Simulation summary

amorphous SiO2 with 4.1 OH per nm², carrying the product of O-H* + RuCpEt(CO)2 → O-Ru(C5H5)(CO)2* + C2H6, reaction Ru(C5H5)(CO)2* + H2 → RuH(CO)2* + CpH, 1.45 nm² cell, gas at 10 Pa by transition-state theory on ωB97M-V//r²SCAN+rVV10 (remark: not checked against measurements; one patch of a glass that a learned potential made; other bonds change too; the precursor's own reaction is doubtful; the slab has a lower form; with estimated vibrations) → lg(r_net / s⁻¹) per site, competing pathways excluded, T = 150 °C -17.7, lg(r_net / s⁻¹) per site, competing pathways excluded, T = 250 °C -13.6, lg(r_net / s⁻¹) per site, competing pathways excluded, T = 350 °C -10.8, lg(r_net / s⁻¹) per site, competing pathways excluded, T = 450 °C -8.8